Calculated properties

Cu6NiGe (space group No. 187), on the lattice of PdCu6Ge by hybrid DFT (HSE06) -> calculated band gap 0.00 eV
C4H6N2Te2Ge (space group No. 59), at 3 GPa by DFT (LDA) -> calculated band gap 1.99 eV
beta-FeBiO3 (space group No. 62), at 2 GPa by hybrid DFT (HSE06) (remark: not the ground state) -> calculated band gap 1.98 eV
ordered Mg0.25Hg0.75Se (space group No. 42) by evGW0@r2SCAN -> calculated band gap 0.57 eV
Pb5SrTe6 (space group No. 12), -1.5% biaxial strain in the (001) plane by GLLB-SC -> calculated band gap 1.87 eV
SrIr2O6 (space group P-31m), +2.25% uniaxial strain along [0001], other dimensions held by DFT-PBEsol -> calculated band gap 0.00 eV
Ag2Co3Mo3 (space group No. 25) by hybrid DFT (HSE06) -> calculated band gap 0.00 eV
KB2AsO6 (space group No. 148) by DFT-PBEsol -> calculated band gap 3.63 eV
Co3Ni3Al5Ge (space group Cmm2) by DFT-PBEsol -> calculated band gap 0.00 eV
SiH3BrClF (space group No. 62) by HSE06+D3(BJ) -> calculated band gap 3.72 eV
1T-VS2, at 1.5 GPa by vdW-DF-cx -> calculated band gap 0.00 eV
C7H8O2Te (space group No. 2), -0.75% uniaxial strain along [010] by HSE06+D3 -> calculated band gap 2.99 eV